Within HSE06, N substituting for O, with H added, near the a-Al2O3/a-In3GaZn2O8 interface (in the amorphous In3GaZn2O8, 0.1 Å away from interface 1) (remark: one site in one model; one charge is only metastable; the glass itself may hold the carrier; includes a wider rearrangement of the stack; this method missed its lab check) is found to have a +2/+1 trap level above the valence band edge of amorphous In3GaZn2O8 of 2.65 eV.
an SnS-type monolayer of Sn2STe (Sn and S above, Sn and Te below) (relaxed from a polar start) was studied in r2SCAN (remark: not checked against measurements), where its unit-cell length along the armchair direction equals 4.811 Å, its a_zigzag equals 4.203 Å, its thickness between the outermost atomic planes equals 2.86 Å, its armchair-axis polar displacement δ of the metal atoms equals 0.522 Å, its in-plane 2D polarization equals 365 pC/m and its out-of-plane electrostatic potential difference Δφ, vacuum above minus below equals 0.040 V.
initially bare 4H-SiC(11-20), after adsorbing 22.4 F per nm² (1.07 nm² cell) was studied in RPBE//r2SCAN+rVV10 (remark: a rebuilt layer, which a real surface needn't reach; r2SCAN+rVV10 missed its lab check on level shifts), where its change in the vacuum level from the unmodified surface, with potentials aligned deep in the slab equals 1.53 eV.
Within r2SCAN, N trapped at a vacancy in Re (space group P63/mmc) (N next to 5 Re, including the vacancy's formation, N taken from N2 gas) (remark: not checked against measurements) is found to have a heat of solution without zero-point correction of 2.42 eV and a dissolution energy including zero-point vibrational energy of 2.45 eV.
Within LAK on r2SCAN geometries, an O atom (bonded to 1 In, 2 Ga and 1 Zn at 1.82 to 2.16 Å) in amorphous mixed oxide of indium, gallium and zinc in the atomic proportions 1:2:1 (defect-free quenched configuration #5) (remark: such values missed their lab check; a learned potential made the glass) is found to have a ¹⁷O quadrupole coupling constant (C_Q) of -2.20 MHz.
Within rev-vdW-DF2, the band of the C-C stretch of CH bonded to two C and Hf (mixed with the bend of CH bonded to two C and Hf; the higher in wavenumber of 2 such; 2 modes per cell) at the reacting site after the step HfCp(NMe2)3 → Hf(C5H5)(NMe2)2* + NMe2* on bare Si(100), with buckled dimers (p(2×2)) (1.2 nm² cell) (remark: the product may have lower forms) is found to have an intensity-weighted harmonic frequency ΣI_iω_i/ΣI_i of 1359 cm-1.
An O atom (bonded to 2 In, 1 Ga and 1 Zn; 2.96 Å from the defect) at an O vacancy with one H 3.6 Å away (charge -1; as H on metal; the missing O was bonded to 2 In, 1 Ga and 1 Zn; the metals nearest to the vacant site are Zn at 1.8 Å, In at 1.8 Å, Zn at 2.5 Å, In at 2.7 Å and In at 3.5 Å) in amorphous mixed oxide of indium, gallium and zinc in the atomic proportions 4:1:1 was studied in LAK on r2SCAN geometries (remark: such values missed their lab check; a learned potential made the glass; it may ionize in a larger cell; metals trap two of the electrons, and in HSE06 such forms are almost never as stable as charge +1), where its ¹⁷O quadrupole coupling constant (C_Q) equals 2.35 MHz.
Within ωB97M-V//ωB97X-D3(BJ), the gas-phase protolysis MoF6 + CH3SH → Mo(CH3S)F5 + HF (remark: this method missed its lab check on transition metals' reaction enthalpies) is found to have a ΔH_rxn at 298 K of 37.1 kJ/mol, a Gibbs free energy of the products relative to the reactants at 100 °C and 1 bar of 40.1 kJ/mol, a Gibbs free energy of the products relative to the reactants at 200 °C and 1 bar of 40.9 kJ/mol, a Gibbs free energy of the products relative to the reactants at 300 °C and 1 bar of 41.6 kJ/mol and a Gibbs free energy of the products relative to the reactants at 400 °C and 1 bar of 42.2 kJ/mol.
Within transition-state theory on PBEsol with r2SCAN+rVV10's prefactor, a single Pb adatom on Ir(111) (remark: the same calculation in r2SCAN+rVV10 missed its lab check on barriers) is found to have a k_hop per path along the easiest direction (T = 25 °C) of 3.1e+10 s⁻¹.
Within rev-vdW-DF2, the surface reaction SiH3N(CH3)2* → SiH2N(CH3)2* + H* over MnP-structured RhSi(011), Si-terminated, axes b < a < c, with a preadsorbed Rh density of 20.2 per nm² (cell cross-section 1.58 nm^2) (remark: this method missed its lab check on clean surfaces' barriers; the path may rise further; only an estimate, as no saddle converged; a reactant or product has no intact minimum) is found to have a transition-state energy relative to the gas-phase reactant of -0.53 eV.
monoclinic P21/c HfO2 with 18.8% cation-site Eu doping and 4.69% of O sites vacant for charge compensation (stress-free, Hf26Eu6O61 SQS supercell, one configuration) was studied in r2SCAN+rVV10, where its crystal density equals 9.503 g cm⁻³ and its effective polar optical phonon frequency equals 328 cm-1.
The Ga(Zr)–Ga(Zr) pair in monoclinic ZrO2 (space group P21/c, no. 14) (lowest-energy configuration for each charge state) was studied in r2SCAN (remark: not checked against measurements), where its relaxation volume ΔV_rel of the 0 charge state equals -0.6 Å^3, its rate of change of formation energy with (001) in-plane biaxial tensile strain at charge 0 equals 177 meV/% and its strain coefficient of the formation energy for uniaxial stress along [100], tension positive, charge state q = 0 equals 31 meV/%.
the surface reaction CHCHCC_ads → C2H2_ads + C2_ads at the Co/Si-terminated (110) surface of CoSi2 was studied in r2SCAN+rVV10//rev-vdW-DF2 (remark: not checked against measurements), where its reaction energy relative to isolated adsorbed species, without coadsorbate interactions equals -0.05 eV.
Within PBEsol on HSE06 geometries, the Cu(i)–Ge(Si) pair in quartz (SiO2) (space group P3221, no. 154) (charge +2, spin 1/2, about C1 symmetry, nucleus: Cu with 4 O at 1.88 to 2.24 Å, part of the defect and with the most spin) (remark: transition-metal guests' couplings missed their lab check; much of the isotropic part may be the PAW potential's error; the orbital term is left out, and may be large) is found to have a Fermi contact contribution to the ⁶³Cu hyperfine coupling of 172 MHz.
Al on Si's site next to Al on Si's site in Si2N2O (space group Cmc21) (charge -1, spin 1/2, about C1 symmetry, nucleus: O with 1 Si at 1.59 Å and 1 Al at 1.70 Å, 2.81 Å from the atom with the most spin) was studied in HSE06, where its p-projected spin magnetization within the atom's PAW sphere equals 0.012 electrons.
the gas-phase dissociation Sc(SMe)3⁻ → Sc(SMe)2 + SMe⁻ was studied in ωB97M-V//ωB97X-D3(BJ) (remark: not checked against measurements), where its dissociation energy (T = 0 K) equals 3.14 eV.
the gas-phase reaction ReF6 + HI → ReF5I + HF was studied in CCSD(T)//ωB97X-D3(BJ) (remark: the same calculation in ωB97M-V missed its lab check on transition metals' reaction enthalpies; strong spin-orbit coupling is left out), where its ΔH_rxn at 298 K equals -4.7 kJ/mol.
Within RPBE//rev-vdW-DF2, the dissociation of adsorbed CH3C(CH3)OH into adsorbed CH3C(CH2)OH and H on Pt(111) is found to have a forward activation barrier from the adsorbed reactant of 0.90 eV.
P on Ge's site in zinc-blende SiGe (space group F-43m) (an ordered alloy, charge +1, Td symmetry, local vibrational mode: the 2nd highest of 2, degenerate, in a phonon gap) was studied in RPBE at r2SCAN's lattice (remark: its lab check passed, but had no case like this), where its harmonic vibrational frequency (64-site supercell, single k-point) equals 249 cm-1.
Within r2SCAN+rVV10, HCl/hexagonal La2O3(0001) at 1.7 HCl nm⁻², from the clean surface (1.20 nm^2 surface supercell) (remark: from a provisional projection) is found to have an arithmetic mean of the H-O ICOHP over added H atoms bonded to 1 O of -9.40 eV and an average covalent bond order ICOBI between H and O for newly added H bonded to 1 O of 0.82.
BP (space group F-43m) (in shear on (111) along [11-2], other stresses relaxed) was studied in r2SCAN, where its minimum eigenvalue of the acoustic tensor at 38.5% shear strain equals 26.3 GPa.
An O atom (bonded to 3 In and 1 Ga; 2.88 Å from the defect) at an O vacancy holding two H (charge 0; as two H on metals; the missing O was bonded to 3 In and 1 Zn; nearest metals In at 2.0 Å, In at 2.1 Å, Zn at 2.5 Å, In at 2.6 Å and Zn at 3.2 Å) in amorphous In-Ga-Zn oxide (In:Ga:Zn = 2:1:3) was studied in LAK on r2SCAN geometries (remark: such values missed their lab check; a learned potential made the glass), where its ¹⁷O quadrupole coupling constant (C_Q) equals 3.26 MHz.
Ti(N(CH3)2)4 adsorbed on Si-terminated C54-TiSi2(111) precovered with 3.9 N(CH3)2 per nm² (1.82 nm² cell) was studied in rev-vdW-DF2 (remark: this method missed its lab check on clean surfaces; the search may have missed a lower arrangement of the layer; it binds differently on the clean surface), where its adsorption energy difference from the bare surface (positive if weaker) equals 1.26 eV.
Mo on C's site in C (space group Fd-3m) (charge -1, spin 1/2, about D2d symmetry, nucleus: Mo with 12 C at 1.86 to 2.59 Å, part of the defect and with the most spin) was studied in PBEsol on HSE06 geometries (remark: transition-metal guests' couplings missed their lab check; the orbital term is left out, and may be large), where its ⁹⁵Mo Fermi-contact hyperfine constant equals 30.0 MHz and its molybdenum-95 axial hyperfine coupling b (A∥ = a + 2b) equals -23.5 MHz.